{"compound": "substitutional fluorine impurity (F_O) in amorphous In-Ga-Zn-O of composition In:Ga:Zn = 2:1:1", "system": "O site originally coordinated by Ga (1.84 Å), Zn (1.86 Å) and In (2.14 Å), EF at the CBM, referenced to ½F₂ and ½O₂", "method": "HISS", "remark": "a learned potential made the glass; not checked against measurements; one site in one model; includes a lasting rearrangement of the glass", "formation energy (charge +1) [eV]": -0.95}
{"compound": "4H-SiC(0001), with one OH on each top Si atom", "system": "ordered monolayer of the aminosilane C14H16F17NSi (O-H* + R-SiMe2(NMe2) → O-SiMe2R* + HNMe2, R = 1H,1H,2H,2H-perfluorodecyl), 1-molecule cell, 2.44 molecules/nm²", "method": "rev-vdW-DF2", "remark": "this kind of calculation missed its lab check; on the hexagonally stacked one of this polytype's two terraces", "monolayer thickness (from the uncoated surface's top atom to the molecules', not counting H) [Å]": 11.9}
{"compound": "monoclinic ZrO₂", "system": "vacancy-gallium pair (V_O–Ga_Zr), charge -2, spin 1/2, on the O site with 3 Zr at a mean 2.09 Å, about C1 symmetry, nucleus: Ga with 2 O at 1.93 to 2.14 Å, part of the defect, 2.99 Å from the atom with the most spin", "method": "hybrid DFT (HSE06)", "remark": "the isotropic part lacks core polarization", "isotropic ⁶⁹Ga hyperfine coupling a [MHz]": -181, "axial ⁶⁹Ga hyperfine coupling b (A∥ = a + 2b) [MHz]": 11.1}
{"compound": "gaseous Ni(MeCp)2", "system": "name: bis(methylcyclopentadienyl)nickel", "method": "G0W0@ωB97X-D3(BJ)//ωB97X-D3(BJ)", "remark": "not checked against measurements", "binding energy of occupied level 1 (counted from the highest, with levels of like energy grouped) [eV]": 6.7, "binding energy of occupied level 2 (counted from the highest, with levels of like energy grouped) [eV]": 8.5, "binding energy of occupied level 3 (counted from the highest, with levels of like energy grouped) [eV]": 8.5, "binding energy of occupied level 4 (counted from the highest, with levels of like energy grouped) [eV]": 8.8, "binding energy of occupied level 5 (counted from the highest, with levels of like energy grouped) [eV]": 8.9, "binding energy of occupied level 6 (counted from the highest, with levels of like energy grouped) [eV]": 9.3}
{"compound": "the gas-phase protolysis TaH3Cp2 + HI → TaH3CpI + CpH", "method": "PBE0-D3(BJ) on a saddle from the learned potential OrbMol-v2", "remark": "not checked against measurements; DFT didn't confirm this saddle", "transition-state electronic energy relative to the separated reactants (singlet path, step 1 of 2) [kJ/mol]": 88.0, "transition-state electronic energy relative to the separated reactants (singlet path, step 2 of 2) [kJ/mol]": 128.9}
{"compound": "Ce-doped ZnO (P63mc, 2.78% of Zn sites substituted, 1.2×10²¹ cm⁻³)", "system": "neutral dopants repeated periodically, r2SCAN lattice constants of the undoped host, site symmetry m (Cs), SOC neglected", "method": "LAK on r2SCAN geometries", "remark": "not checked against measurements; another form is close in energy, and other methods may prefer it", "Fermi level above the conduction band edge (undoped host with as many electrons in jellium) [eV]": 1.185}
{"compound": "amorphous In-Ga oxide (In:Ga = 1:1)", "system": "O atom (neighbours Ga at 1.86 Å (which has 4 O), Ga at 1.95 Å (6 O), In at 2.09 Å (6 O); 2.39 Å from the defect) at interstitial H (charge -1; as H on metal; nearest metals Ga at 1.5 Å, In at 2.0 Å, In at 2.8 Å, Ga at 3.1 Å and In at 3.5 Å)", "method": "HSE06 on r2SCAN geometries", "remark": "such values missed their lab check; a learned potential made the glass; usually not the lowest form at this charge", "quadrupole coupling C_Q of ¹⁷O [MHz]": 5.67, "field-gradient asymmetry η": 0.22}
{"compound": "first-order saddle point on the gas-phase ligand-exchange pathway from BHCl₂ + SiH₄ to BH₂Cl + SiH₃Cl", "system": "along the singlet reaction coordinate", "method": "ωB97X-D3(BJ)", "Si-Cl distance (forming bond) [Å]": 2.36, "Si-Cl Mayer bond order (forming bond)": 0.57}
{"compound": "amorphous InGaZnO₄ generated with a cooling rate of 3 K/ps", "system": "O atom (bonded to 2 Ga and 1 Zn at 1.85 to 1.96 Å), quenched sample no. 6, free of defects", "method": "HSE06 on r2SCAN geometries", "remark": "such values missed their lab check; a learned potential made the glass", "quadrupole coupling C_Q of ¹⁷O [MHz]": 4.96}
{"compound": "h-BN (monolayer, free-standing), defect: Y_B", "method": "r2SCAN+rVV10", "remark": "the electrons may not be bound; the conduction band edge is a weakly bound state; such values missed their lab check", "transition level below conduction band (0/-1) [eV]": 1.00}
{"compound": "the gas-phase protolysis GaH(CH3)2 + H2 → GaH2(CH3) + CH4", "method": "ωB97M-V//ωB97X-D3(BJ)", "reaction enthalpy at 298 K [kJ/mol]": -25.4, "Gibbs energy of reaction at 100 °C and 1 bar [kJ/mol]": -30.7, "Gibbs energy of reaction at 200 °C and 1 bar [kJ/mol]": -31.9, "Gibbs energy of reaction at 300 °C and 1 bar [kJ/mol]": -32.9, "Gibbs energy of reaction at 400 °C and 1 bar [kJ/mol]": -33.5}
{"compound": "Si2N2O", "space_group": "Cmc21", "system": "P on Si's site next to P on Si's site, in its lowest form at each charge", "method": "DD-r2SCAN", "remark": "the pair may not be bound; not checked against measurements", "lowest principal value of the elastic dipole (positive if it expands the crystal) (charge +2, Fermi level at the valence band top) [eV]": -18.1, "middle principal value of the elastic dipole (positive if it expands the crystal) (charge +2, Fermi level at the valence band top) [eV]": -14.8, "highest principal value of the elastic dipole (positive if it expands the crystal) (charge +2, Fermi level at the valence band top) [eV]": -11.3}
{"compound": "amorphous Ga-Zn-O with Ga:Zn = 5:1", "system": "O atom (bonded to 2 Ga and 1 Zn; 3.70 Å from the defect) at an O vacancy holding one H (charge +1; as H on metal; the missing O was bonded to 3 Ga; nearest metals Ga at 1.8 Å, Ga at 2.3 Å, Ga at 3.1 Å, Zn at 3.1 Å and Ga at 3.5 Å)", "method": "LAK on r2SCAN geometries", "remark": "such values missed their lab check; a learned potential made the glass", "quadrupole coupling C_Q of ¹⁷O [MHz]": 6.00}
{"compound": "outdiffusion of atomic nitrogen at the cobalt/silicon-terminated CoSi(100) surface", "system": "least strongly bound atom of the N adlayer (5.1 nm⁻², 4 per cell), from its lowest-energy site within 2.15 Å below the surface to its lowest-energy adsorption site, other adatoms remaining on the surface", "method": "BEEF-vdW + harmonic transition-state theory on rescaled rev-vdW-DF2 geometries and vibrations", "remark": "not checked against measurements; magnetic, but relaxed without spin; the saddle leads to a state with a displaced host atom", "log10 of the rate constant in s⁻¹ (200 °C)": 11.2, "log10 of the rate constant in s⁻¹ (300 °C)": 11.6, "log10 of the rate constant in s⁻¹ (400 °C)": 11.8}
{"compound": "(0001)-oriented β-Si₃N₄ covered by OH and NH species at respective areal densities of 6.0 and 6.0 per nm²", "system": "etch step (*N)2(*NH)Si(OH) + HF(g) + NH3(g) → (*N)2(*NH)SiF + H2O(g) + NH3(g) (HF replacing OH, with NH3 as the proton's relay), A_cell = 1.50 nm²", "method": "HSE06-D3(BJ)//r2SCAN+rVV10", "remark": "r2SCAN+rVV10 missed its lab check on barriers; a higher saddle may lie on the way; a lower path may exist; a proton is already shared or passed in the adsorbed state; the saddle covers only a later part of the step; the surface is metastable, as it has a lower form", "activation barrier (from the adsorbed state) [eV]": 1.53}
{"compound": "F-substituted OH/Si(111) (one OH atop each outermost Si, 0.9 OH per nm² replaced)", "system": "reaction OH(surface) + 1/2 F2(g) → F(surface) + 1/2 O2(g) + 1/2 H2(g), 1.15 nm² slab cell", "method": "RPBE//r2SCAN+rVV10", "remark": "r2SCAN+rVV10 missed its lab check on metals", "mean reaction energy (from zero up to this coverage) [eV]": -0.71}
{"compound": "first-order saddle point on the gas-phase ligand-exchange pathway from Si(CH₃)₄ + GeH₄ to SiH(CH₃)₃ + GeH₃CH₃", "system": "along the singlet reaction coordinate", "method": "ωB97X-D3(BJ)", "Ge-C distance (forming bond) [Å]": 2.35, "Ge-C Mayer bond order (forming bond)": 0.45}
{"compound": "ZrO₂ (Pca2₁) doped with Ce at 6.25% of the cation sublattice", "system": "(001) film biaxially strained by +2%, one Zr₃₀Ce₂O₆₄ SQS, P reversal in 32 f.u., lowest path found, path unconstrained", "method": "DFT (r2SCAN)", "remark": "not checked against measurements; the path passes a structure below both polar states", "switching barrier [meV per formula unit]": 9.6}
{"compound": "reaction RhCp(CO)2* → Rh(CO)2* + (Cp)* on Rh(100)", "method": "optB88-vdW//rev-vdW-DF2", "remark": "this method puts whole depositions too far uphill; an adsorbate's ring lies on the surface, and has nearly left its metal", "reaction energy (each species adsorbed separately) [eV]": -0.89}
{"compound": "m-HfO₂", "system": "vacancy-nitrogen pair (V_O–N_O), first O site 4-coordinate by Hf, mean 2.20 Å, second O site 3-coordinate by Hf, mean 2.08 Å, spin-only moments 1 μB (charge 0) and 0 μB (charge -1), charge -1 in a higher-lying local minimum", "method": "hybrid DFT (HSE06)", "remark": "the host also self-traps holes; such values missed their lab check", "emission width at 0 K (hole capture at charge -1) [eV]": 0.48}
{"compound": "the reaction Ni(iPr-amd)2(g) + 3 Al(C2H5)3(g) → NiAl(s) + 2 Al(iPr-amd)(C2H5)2(g) + 5 C2H4(g) + 5/2 H2(g)", "system": "iPr-amd: N,N'-diisopropylacetamidinate", "method": "rev-vdW-DF2", "remark": "this method missed its lab check, putting depositions too far uphill", "electronic reaction energy [eV]": -1.33, "reaction free energy with each gas at 1 bar (200 °C) [eV]": -5.29, "reaction free energy with each gas at 1 bar (300 °C) [eV]": -5.98, "reaction free energy with each gas at 1 bar (400 °C) [eV]": -6.66}
{"compound": "pseudomorphic Al0.25Ga0.75N on GaN(0001)", "system": "Ga atom (bonded to 4 N at 1.88 to 2.34 Å; 2.0 Å from the defect's centre; 0.9 Å into the GaN from the interface at the N face (000-1) of GaN) at interstitial H (charge +1; 2.8 Å into the GaN from the interface at the N face (000-1) of GaN) in a stack", "method": "hybrid DFT (HSE06)", "remark": "one small model of the interface; the alloy is an ordered stand-in", "intrinsic-atomic-orbital (IAO) charge of Ga (ground state) [e]": 0.85}
{"compound": "zircon-type HfSiO₄", "system": "yttrium-titanium pair (Y_Hf–Ti_Hf), charge 0, spin 1/2, about C1 symmetry, nucleus: Y with 8 O at 2.20 to 2.43 Å, part of the defect, 2.33 Å from the atom with the most spin", "method": "DD-PBE0 on HSE06 geometries", "remark": "the isotropic part lacks core polarization", "isotropic ⁸⁹Y hyperfine coupling a [MHz]": 1.26, "axial ⁸⁹Y hyperfine coupling b (A∥ = a + 2b) [MHz]": -0.49}
{"compound": "gas-phase protolytic release of cyclopentadiene from CpTa(CO)4 by HI, leaving TaI(CO)₄", "method": "PBE0-D3(BJ)//ωB97X-D3(BJ)", "remark": "the same calculation in ωB97M-V missed its lab check on transition metals' reaction enthalpies", "reaction enthalpy at 298 K [kJ/mol]": 90.6}